crystal & space group & case & functional & remark & result \\
\hline
Ge at the Σ5 (210)[001] symmetric tilt grain boundary in bcc Mo & - & one solute atom per 0.89 nm² & RPBE & the same calculation in r2SCAN missed its lab check & segregation energy at the preferred site with respect to the substitutional position in bulk Mo (negative = exothermic) -1.01 eV \\
amorphous Si$_3$N$_4$ film surface with NH$_2$ and NH site densities of 4.3 and 4.3 nm⁻², respectively & - & reaction N-H* + SnCl4 → N-SnCl3* + HCl, 1.16 nm² cell, gas at 10 Pa & transition-state theory on ωB97M-V//r²SCAN+rVV10 & not checked against measurements; its edge-sharing tetrahedra may be unusually reactive; one patch of a glass that a learned potential made; the slab has a lower form & E$_a$,des of the gaseous product at 250 °C (Arrhenius) 0.29 eV; common logarithm of k$_{des}$ in s⁻¹ for the volatile product at 250 °C 12.1 \\
Si(100)-(2×1) with two F atoms per dimer, one at each end & - & F atom (bonded to Si of the surface; one of 2 alike) of reacted F2 (split into 2 × F (on Si)), coverage 0.85 per nm² & PBEsol ΔSCF on r²SCAN+rVV10 geometries & not checked against measurements; other products may be lower & BE(F 1s) − BE(F 1s, F bonded to F in F$_2$ gas) -4.85 eV \\
the reaction cyclo[BBB]* → BBB* on Rh(211) & - & - & harmonic transition-state theory on RPBE//rev-vdW-DF2 & the saddle has no imaginary mode on a rigid slab; the barrier may be too low, as DFT didn't follow the whole path & 200 °C forward rate constant, log10(k/s⁻¹) 12.5; 300 °C forward rate constant, log10(k/s⁻¹) 12.6; 400 °C forward rate constant, log10(k/s⁻¹) 12.7 \\
bilayer-stepped 4H-SiC(000$\bar{1}$), otherwise H-saturated & - & reaction Br* + H* → HBr(g) (recombinative desorption) at two neighbouring atoms of a step's edge (Si-Br and Si-H), 2.62 nm² cell & HSE06-D3(BJ)//r²SCAN+rVV10 & r2SCAN+rVV10 missed its lab check on barriers; a spin crossing wasn't calculated; a structure isn't fully relaxed; its electronic state is in doubt; the saddle may be that of another motion & energetic span δE, max(E$_j$ − E$_i$) with state j after state i, desorption included 4.35 eV \\
ML NbOBr$_2$ (structure type: NbOI$_2$) & - & relaxed from a polar start & DFT-PBEsol & the same calculation in r2SCAN+rVV10 missed its lab check & polar displacement of the metals along the metal-oxygen chain axis 0.101 Å \\
monoclinic HfO2 & P21/c & interstitial N, net spin 1 μB at charge +2 and 0 μB at charge +1 & HISS & such values missed their lab check & vertical emission energy for recombination of a conduction band electron with the defect in charge state +2 1.81 eV; vertical photoionisation energy for electron release from charge state +1 5.95 eV \\
rhombohedral IGZO & R3m & chromium-on-zinc substitution (Cr$_\text{Zn}$) & DD-RSH-CAM & less sure for a partly filled d or f shell; a charge may not be stable; the carriers may be the host's own; the host's gap may be too wide; this method missed its lab check & charge-state transition level (+4/+3) referenced to the VBM 0.07 eV; charge-state transition level (+4/+3) under the CBM 4.39 eV \\
wurtzite ZnO doped with 50% Mg on the cation sites & - & (0001) film at -1% biaxial strain, one quasi-random Zn24Mg24O48 cell, uniform polarization reversal through the layered hexagonal structure & DFT (r2SCAN) & the same calculation in r2SCAN+rVV10 missed its lab check; real films switch at far lower fields & E$_c$,int from the path's maximum slope, forward direction 27.3 MV/cm; theoretical intrinsic coercivity from the steepest slope of the polarization-reversal path, backward 27.2 MV/cm \\
MgO & Fm-3m & Ce on Mg's site, charge +2 & hybrid DFT (HSE06) & - & distance between Ce and its 6 nearest O neighbours 2.17 angstrom; Ce–O stretching force constant for the 6 nearest O neighbors 8.7 eV/Å² \\
the gas-phase dissociative electron attachment e⁻ + SbO(OH) → Sb(OH)⁻ + O & - & - & CCSD(T)//ωB97X-D3(BJ) & not checked against measurements & reaction threshold energy from thermochemistry at 0 K 3.81 eV \\
Al-doped rocksalt Ga$_{0.75}$Sc$_{0.25}$N with 33.3% of the cation sites substituted & - & stress-free, one quasi-random Ga20Al16Sc12N48 cell & r²SCAN+rVV10 & this method missed its lab check & energy above the wurtzite phase 350.9 meV per formula unit \\
H loss from adsorbed Mo(OH)Cl$_4$ to give MoOCl$_4$* and H* on β-Mo$_2$N(001) with Mo/N termination & - & - & harmonic transition-state theory on RPBE//rev-vdW-DF2 & - & 200 °C forward rate constant, log10(k/s⁻¹) 1.8; 300 °C forward rate constant, log10(k/s⁻¹) 3.8; 400 °C forward rate constant, log10(k/s⁻¹) 5.2; log10 of the reverse rate coefficient in s⁻¹ per surface site at 300 °C, for unit coverages of the reacting species -1.0 \\
α-aluminium oxide & R$\bar{3}$c & pair made of an interstitial hydrogen atom and a carbon-on-oxygen substitution (H$_\text{i}$–C$_\text{O}$), charge +3, C1 symmetry, local vibrational mode: the 2nd highest of 4, a bend or wag of H across its bond to C & HSE06 at r²SCAN's lattice & - & harmonic wavenumber 1657 1/cm \\
Si$_3$N$_4$/Al$_{0.25}$Ga$_{0.75}$N structure with polar interfaces & - & Si atom (bonded to 3 N at 1.81 to 1.83 Å and 1 Si at 2.44 Å; 1.8 Å from the defect's centre; 1.2 Å into the amorphous Si3N4 from the interface at the N face (000-1) of Al0.25Ga0.75N) at an N vacancy (charge -1; 1.8 Å into the amorphous Si3N4 from the interface at the N face (000-1) of Al0.25Ga0.75N) in a stack & r²SCAN ΔSCF on HSE06 geometries & atoms' shifts narrowly missed their lab check; one small model of the interface; the frozen core made Si's shifts 12% too large in test molecules & Si 2p BE shift (reference: mean peak position inside the amorphous Si$_3$N$_4$, defect absent) -0.92 eV \\
a-SiO$_2$ slab with 4.1 surface OH per nm² & - & reaction O-H* + MoO2Cl2 → O-MoO2Cl* + HCl at a full inhibitor layer of butyltrihydroxysilane (bound by Si(nBu)(OH)3 + H* → SiC4H11O2* + H2O; 2.8 per nm²), 1.45 nm² cell & rev-vdW-DF2//r²SCAN+rVV10 & not checked against measurements; one patch of a glass that a learned potential made; the slab has a lower form & reaction energy before product desorption, relative to the separated reactants 0.42 eV \\
bare hexagonal La2O3(0001) & - & reaction HfCl4 → HfCl3* + Cl* (dissociative adsorption), 1.20 nm² cell & r²SCAN+rVV10 & - & product-state bond length of the newly formed Hf–O bond 1.86 angstrom; product-state bond length of the newly formed Cl–La bond 3.17 angstrom \\
isolated Ge⁰–Ag⁰ atom pair & - & lowest electronic state found, spin-unrestricted & scalar-relativistic MP2 & unlike r2SCAN's & difference between the numbers of majority- and minority-spin electrons at 1.5 Å 1 \\
initially bare W(110), after adsorbing 7.1 Cl per nm² & - & 0.85 nm² cell & r²SCAN+rVV10 & from a provisional projection & mean Cl-W ICOHP for added Cl bonded to 3 W -2.08 eV; average covalent bond order ICOBI between Cl and W for newly added Cl bonded to 3 W 0.29 \\
solid Nb(C5H15N2Si)2(NHtBu)(NtBu) (C5H15N2Si has SMILES CN(C)[N-][Si](C)(C)C) & - & molecular crystal, space group P21/c, 4 formula units per primitive cell, an ordered model of a disordered crystal & rev-vdW-DF2 & - & mean distance between bonded niobium and nitrogen atoms 2.104 angstrom; min. intermol. H-H dist. 2.13 angstrom; nearest C–H distance between neighboring molecules 2.81 angstrom; min. intermol. C-C dist. 3.48 angstrom \\
epsilon-dititanium nitride & - & r2SCAN structure & PBEsol + Boltzmann transport with a constant relaxation time & the same calculation in r2SCAN missed its lab check on Hall coefficients for a constant mean free path; so anisotropic that a polycrystal's value can lie far from the mean & ordinary R$_H$ at 295 K (H ∥ a, low-field limit, negative if electron-like) -3.06 ×10⁻¹⁰ m³/C; 295 K low-field ordinary Hall coefficient (B along c, electrons negative, holes positive) 11.7 ×10⁻¹⁰ m³/C; 295 K ordinary Hall coeff. (low field, avg. over directions, − for electrons, + for holes) 1.85 ×10⁻¹⁰ m³/C \\
beta-LuAlB$_4$ & - & r2SCAN structure, axes c < a < b & PBEsol + Boltzmann transport with a constant relaxation time & the same calculation in r2SCAN missed its lab check on Hall coefficients for a constant mean free path; so anisotropic that a polycrystal's value can lie far from the mean & ordinary R$_H$ at 295 K (H ∥ a, low-field limit, negative if electron-like) -0.708 ×10⁻¹⁰ m³/C; initial slope dρ_H/dB of the ordinary Hall resistivity for B ∥ b at 295 K (negative if electron-like) 2.95 ×10⁻¹⁰ m³/C; 295 K low-field ordinary Hall coefficient (B along c, electrons negative, holes positive) -6.24 ×10⁻¹⁰ m³/C; 295 K ordinary Hall coeff. (low field, avg. over directions, − for electrons, + for holes) -1.33 ×10⁻¹⁰ m³/C \\
wurtzite ZnO & P63mc & Na on Zn's site, charge -1, no free-carrier scattering, averaged over directions & r²SCAN + T-matrix and Boltzmann transport & this method missed its lab check on dopants that give free carriers; the defect's scattering is probably a little low & lattice heat conductivity for 1 × 10¹⁷ defects per cubic centimetre at room temperature 48.1 W/(m K); lattice thermal conductivity at room temperature for a defect concentration of 1 × 10¹⁸ cm⁻³ 48.0 W/(m K); phonon thermal conductivity at room temperature and a defect density of 1 × 10¹⁹ cm⁻³ 47.0 W/(m K); lattice thermal conductivity κ$_L$ (300 K, 1e20 defects/cm³) 39.7 W/(m K); κ$_{lat}$(300 K) at a defect concentration of 1×10²¹ cm⁻³ 19.5 W/(m K) \\
isolated P⁰–V⁰ atom pair & - & lowest electronic state found, relative to the separate atoms & scalar-relativistic CCSD(T) & not checked against measurements & interaction energy ΔE$_{int}$ at 0.45 Å 1001.6 eV; interaction energy ΔE$_{int}$ at 0.5 Å 747.8 eV; interaction energy ΔE$_{int}$ at 0.6 Å 446.3 eV; interaction energy ΔE$_{int}$ at 0.7 Å 284.4 eV; interaction energy ΔE$_{int}$ at 0.8 Å 178.7 eV; interaction energy ΔE$_{int}$ at 0.9 Å 108.6 eV \\
S substituting for Al at the Σ5 (310)[001] symmetric tilt grain boundary in CsCl-type NiAl & - & one solute atom per 0.78 nm² & RPBE & not checked against measurements; a lower, rearranged form isn't counted & solute-induced change in the work of separation per solute atom in the Rice-Wang model, lowest-energy site on either fracture surface (negative = embrittling) -1.58 eV \\
Si-Br bond breaking on halogen-etched silicon with H2O as the attacking species (Si(SiH$_3$)$_3$-Br cluster, aq.) & - & 3 further explicit waters, in pure water, associative path & PBE0-D3(BJ)/SMD//B3LYP-D4 & this method missed its lab check & reactant-complex free energy at 25 °C, referenced to the free reactants 23.1 kJ mol⁻¹; G(adduct intermediate) − G(separated reactants) at 25 °C 14.0 kJ mol⁻¹; G(TS2) − G(separated reactants) for Si–Br bond breaking with H transfer at 25 °C 17.6 kJ mol⁻¹; product-complex free energy at 25 °C, referenced to the free reactants -1.3 kJ mol⁻¹ \\
elimination of a neutral Cr atom from gaseous Cr(PF$_3$)⁻ to form PF$_3$⁻ & - & - & ωB97M-V//ωB97X-D3(BJ) & not checked against measurements & dissociation energy at 0 K 1.16 eV \\
the reaction SiCl3CH2CHCH2* → CH2CHCH2* + SiCl3* on Si-terminated CoSi2(111) & - & - & rev-vdW-DF2 & - & breaking C-Si bond distance at the TS 2.15 angstrom; TS imaginary mode frequency with a frozen slab (absolute value) 113 1/cm; q$_{ads}$(TS), net Bader charge -0.63 e; change in forward activation energy on including zero-point energy -0.07 eV \\
bare Ru(0001) substrate & - & ordered monolayer of the phosphonic acid C12H11O3P (R-PO(OH)2 → RPO3H* + ½ H2, R = biphenyl-4-yl), 3.97 molecules per nm², 2 per cell & BEEF-vdW on rev-vdW-DF2 geometries & this kind of calculation missed its lab check; such changes were mostly too negative & work function difference (coated minus uncoated) -2.49 eV \\
wurtzite Al$_{0.67}$Sc$_{0.33}$N doped with 8.33% La on the cation sites & - & (0001) film at -3% biaxial strain, one quasi-random Al28Sc16La4N48 cell & r²SCAN+rVV10 & not checked against measurements & static dielectric constant perpendicular to c at fixed strain 11.31; ε$_{33}$^S (static) 13.88 \\
clean AlN (10$\bar{1}$0) & - & reaction H2O(g) → OH* + H* (dissociative adsorption; OH goes to the Al atom and H to the N atom) at two bonded surface atoms (bare Al and bare N), 1.23 nm² cell & RPBE//r²SCAN+rVV10 & not checked against measurements & ΔE$_{rxn}$ from the separated reactants to the product -2.59 eV \\
gaseous ZrCl(OH) & - & name: chloro(hydroxo)zirconium & ωB97M-V//ωB97X-D3(BJ) & a ground state's spin is unsure; not a one-electron transition, so may not be a spectrum's first strong band & Zr 4d component of the MO emptied upon vertical ionization 90 %; weight of the vertical-ionisation hole orbital outside the span of the occupied free-atom shells 7 %; r$_{rms}$ (ionized orbital, vertical ionization) 1.4 angstrom \\